Computed values

When an isolated Co atom adsorbed on Mo(110) covered by two pseudomorphic Ag overlayers is calculated with r2SCAN+rVV10 (remark: a lower site may have been missed; the added element's arrangement is assumed), the energy change upon incorporation by exchange with a surface atom is -0.456 eV.
We ran r2SCAN+rVV10 on an isolated Ge adatom on Cu(100) and found that its energy change upon incorporation by exchange with a surface atom is 0.406 eV.
We ran r2SCAN+rVV10 on an isolated copper adatom on the (111) surface of aluminum subjected to 3% tensile biaxial strain and found that its energy change upon incorporation by exchange with a surface atom is -0.478 eV.
We ran RPBE on an isolated Sn adatom on Fe(100) and found that its energy change upon incorporation by exchange with a surface atom is 0.393 eV.